At the GGA-PBE level, the (110) surface plane of TiSnSe4 (space group Imma) (10.4 Å film) shows an EA of 5.20 eV.